crystal	system	theory	remark	result
the aqueous cleavage of the Si-Br bond of Si(SiH3)3-Br (a cluster model of silicon after a halogen's etch) by water	3 further explicit waters, in pure water, associative path	ωB97M-V/SMD//B3LYP-D4	this method missed its lab check; rough, as its top isn't a saddle	ΔG‡ component at 25 °C from the electronic energy in vacuum 10.6 kJ mol⁻¹; solvation part of ΔG_act (continuum model, T = 25 °C) -28.5 kJ mol⁻¹; zero-point correction to the Gibbs free energy barrier at 25 °C 1.9 kJ mol⁻¹; ΔH_therm contribution to ΔG‡(25 °C) 4.5 kJ mol⁻¹; entropy term (-TΔS) of the free energy barrier at 25 °C 33.5 kJ mol⁻¹
otherwise H-covered 4H-SiC(11-20)	gain peak (mostly the Si-H stretch of SiH bonded to three C; the lower in wavenumber of 2 such) in the infrared difference spectrum (after less before, reacting groups only, field normal to the surface, 20 cm-1 line width) of the step SiH4(g) → SiH3* + H* (at two bonded surface atoms (bare Si and bare C)), 1.1 nm² cell	r2SCAN+rVV10	not checked against measurements; the product may have lower forms	IR intensity gained per cell (single-line equivalent at equal height) 5.1 km/mol
*CH3F → *CH3 + *F over Mo(110)	-	harmonic transition-state theory on optB88-vdW//rev-vdW-DF2	the same calculation in rev-vdW-DF2 missed its lab check on barriers	log10 k_f(200 °C) in s⁻¹ 7.1; log10 k_f(300 °C) in s⁻¹ 8.1; log10 k_f(400 °C) in s⁻¹ 8.9; log10 of the site-normalized backward rate constant in s⁻¹ at unit coverages, 300 °C -10.8; reactive sticking coefficient at 300 °C (log10) -3.5
Pca2_1 ZrO2:Sn with 6.25% Sn on the cation sublattice and 1.56% uncompensated O vacancies on the O sublattice	σ = 0, one Zr30Sn2O63 SQS supercell, coherent polarization reversal with polar/spacer layer exchange	r2SCAN+rVV10	not checked against measurements	barrier height for polarization switching 45.1 meV per formula unit; energy of the polarization-reversed state with respect to the starting state, for a fixed dopant arrangement 20.5 meV per formula unit; P_sp (half the switching charge along c) 49.9 μC/cm2
the gas-phase dissociation CrO2Cl → CrOCl + O	-	r2SCAN-D4//ωB97X-D3(BJ)	not checked against measurements	bond strength (BDE, 0 K) 5.12 eV
amorphous phase of In-Ga-Zn-O with 2:3:1 cation stoichiometry	Ga atom (neighbours O at 1.80, 1.85, 1.90 and 1.92 Å; nearest metal Ga at 2.65 Å; 1.84 Å from the defect) at an O vacancy (charge +1; the missing O was bonded to 2 Ga and 1 Zn; nearest metals Ga at 1.8 Å, Zn at 2.1 Å, Ga at 2.2 Å, Zn at 2.8 Å and Ga at 3.2 Å)	LAK on r2SCAN geometries	a learned potential made the glass; it may ionize in a larger cell; this form is never the stable one in HSE06	local s spin magnetization inside the PAW sphere 0.003 electrons; p spin population ρ_p inside the atom's PAW sphere 0.001 electrons; local d spin magnetization in the PAW sphere 0.003 electrons
isolated neutral Sc–Xe atom pair	Φ = V/V_C, with V_C the bare-nucleus Coulomb repulsion, lowest electronic state found	scalar-relativistic r2SCAN	not checked against measurements	screening function at an interatomic distance of 0.25 Å 0.175; screening function at an interatomic distance of 0.3 Å 0.136; screening function at an interatomic distance of 0.35 Å 0.107; screening function at an interatomic distance of 0.4 Å 0.0862; screening function at an interatomic distance of 0.45 Å 0.0707; screening function at an interatomic distance of 0.5 Å 0.0585
aqueous conversion of [Co(C3H5O3)(H2O)5]⁺ (octahedral, quartet, ligand bound by 1 carboxyl O, protonated at alcohol O) to [Co(C3H5O3)(H2O)3]⁺ (trigonal bipyramidal, quartet, ligand bound by 1 alcohol OH and 1 carboxyl O, protonated at coordinated alcohol O)	balanced by liquid water; ligand, in any protonation state: L-lactate	ωB97M-V/SMD//B3LYP-D4 with no outer waters	not checked against measurements	standard free energy change ΔG° at 25 °C 6.7 kJ mol⁻¹